Sn at the fcc Rh Σ9 (221)[1-10] symmetric tilt GB, most stable site, one solute atom per 0.87 nm²
functional: r2SCAN
shortest Sn-Rh distance from the solute: 2.67 Å
net atomic charge of the Sn solute (Bader): 0.84 e
Voronoi atomic volume of segregated Sn: 15.4 Å^3